bare W(110) slab, acetylacetone (enol) adsorbed, 1.13 nm² of surface per supercell by optB88-vdW//r²SCAN+rVV10 (remark: not checked against measurements) → E_ads of the molecule (negative = bound) -2.42 eV
surface decomposition of AlH3Cl* to AlH2Cl* + H* on the Al termination of RuAl(100) by harmonic transition-state theory on rev-vdW-DF2 (remark: this method missed its lab check on barriers) → lg(k_fwd/s⁻¹) at 200 °C 3.8, lg(k_fwd/s⁻¹) at 300 °C 5.6, lg(k_fwd/s⁻¹) at 400 °C 6.9, 300 °C reverse rate constant per site at unit coverages, log10(k/s⁻¹) 9.6